| Crystal | Space group | Theory | E_f [eV per atom] | measured |
|---|---|---|---|---|
| CoPt2S4 | Imma | DFT (r2SCAN) | -0.42 | - |
| Ca2Rh2Ga3 | #12 | DFT (r2SCAN) | -0.72 | - |
| Ti3Rh2IrGa3 | #189 | DFT (r2SCAN) | -0.73 | - |
| Zr2Co3Si5 | #72 | DFT (r2SCAN) | -0.70 | - |
| PbVOF5 | #57 | DFT (r2SCAN) | -2.80 | - |
| YGa4Al | #51 | DFT (r2SCAN) | -0.30 | - |
| Ca3AlSb3 | #62 | r2SCAN+rVV10 | -1.02 | - |
| Y2Ni2Zn15 | #166 | DFT (r2SCAN) | -0.27 | - |
| FrMn5Se8 | #12 | DFT (r2SCAN) | -0.86 | - |
| BaCO3 | #15 | DFT (r2SCAN) | -2.42 | BaCO3 (witherite, Pnma): formation enthalpy = -1216.3 kJ/mol (298 K) |
| ordered Sr0.5Ca0.5RuO4 | #164 | DFT (r2SCAN) | -1.72 | - |
| Fe6RhPd5 | #71 | DFT (r2SCAN) | -0.12 | - |
| BaAu2BiP | #11 | r2SCAN+rVV10 | -0.60 | - |
| Cs2Y2NpSe6 | #12 | r2SCAN+rVV10 | -1.94 | - |
| AgCu2GaS4 | #31 | DFT (r2SCAN) | -0.41 | - |
| K2CaVCl6 | #225 | r2SCAN+U+rVV10 | -2.18 | - |
| BaCaCu2Ga2 | P-3m1 | DFT (r2SCAN) | -0.29 | - |
| InCrF6 | C2/m | r2SCAN+U+rVV10 | -2.87 | - |
| Al2O3 | #15 | DFT (r2SCAN) | -3.27 | Al2O3 (α, R-3c): formation enthalpy = -1675.7 kJ/mol |
| CaGeSe2 | #123 | DFT (r2SCAN) | -1.20 | - |
| Pt2CrAl | #123 | DFT (r2SCAN) | -0.73 | - |
| Na2LaScTe4 | P2/m | r2SCAN+rVV10 | -1.50 | - |
| Rh6IrCu | #12 | DFT (r2SCAN) | 0.01 | - |
| Mo2Pd3Pt4 | #12 | DFT (r2SCAN) | -0.24 | - |
| ordered Cs0.5Rb1.5ZnH4 | #164 | DFT (r2SCAN) | -0.28 | - |
| KAgSnBr6 | #163 | r2SCAN+rVV10 | -0.94 | - |
| La2Ir3InGa4 | #115 | DFT (r2SCAN) | -0.70 | - |
| K2PbZnCl6 | #148 | r2SCAN+rVV10 | -1.75 | - |
| Cs2NaGdAt6 | #225 | r2SCAN+rVV10 | -1.42 | - |
| Y3Ag2Si4 | #12 | DFT (r2SCAN) | -0.65 | - |
| Rb2VTe3 | P-1 | r2SCAN+rVV10 | -0.87 | - |
| V3W2Ru | #123 | DFT (r2SCAN) | -0.21 | - |